First-principles data

r2SCAN gives cubic Si in Fd-3m, #227 (pure shear stress on the (111) plane in the [-1-12] direction) a strain normal to the plane (at 1.4% shear strain) of 0.0 %, a strain normal to the plane (at 3.5% shear strain) of 0.0 %, a strain normal to the plane (at 7% shear strain) of 0.1 %, a strain normal to the plane (at 10.5% shear strain) of 0.3 %, a strain normal to the plane (at 14% shear strain) of 0.6 % and a strain normal to the plane (at 17.5% shear strain) of 0.8 %.